DFT results

At the ωB97M-V/C-PCM//B3LYP-D4 level, the aqueous cleavage of the Si-Ge bond of SiH3-GeH3 (a cluster model of SiGe) by water (helped by H3PO4) (3 further explicit waters, etchant at 1 mol/L, direct path with no adduct) (remark: this method missed its lab check) shows a Gibbs energy change ΔG for forming the prereaction complex from the separated reactants at 25 °C of 35.6 kJ/mol, a ΔG(separated reactants → TS1) at 25 °C for Si–Ge cleavage with Si–O formation and H transfer of 127.9 kJ/mol, a ΔG(separated reactants → intermediate) at 25 °C, with the bond cleaved and a new substituent on the central atom of 113.9 kJ/mol and a free energy of the product complex with respect to the isolated reactants at 25 °C of -23.7 kJ/mol.
At the PBE0-D3(BJ)/SMD//B3LYP-D4 level, the aqueous cleavage of the Si-Sb bond of SiF3-SbH2 (a cluster model of antimony-doped silicon) by water (3 additional explicit water molecules, pure water, associative mechanism) (remark: this method missed its lab check) shows a Gibbs energy change ΔG for forming the prereaction complex from the separated reactants at 25 °C of 29.9 kJ/mol, a ΔG at 25 °C from the separated reactants to the first transition state (Si–O bond formation with hydrogen transfer) of 62.2 kJ/mol, a ΔG for forming the first intermediate, an adduct, from the separate reactants at 25 °C of 14.0 kJ/mol, a relative free energy of TS2 at 25 °C (Si-Sb cleavage, separated reactants taken as zero) of 51.4 kJ/mol, a relative free energy of the bond-cleaved second intermediate bearing a new group on its center (25 °C, sum of isolated reactants set to zero) of 41.4 kJ/mol and a free energy of the third transition state (3 hydrogen transfers) relative to the isolated reactants at 25 °C of 43.1 kJ/mol.